First-principles data

Ca2RhCuGa in Imm2, at 0.5 GPa | r²SCAN | density of states within about 0.2 eV of the Fermi level 0.471 states/eV per atom
chalcopyrite CuBS2 | r²SCAN+D3(BJ) | volume 13.9 Å³/atom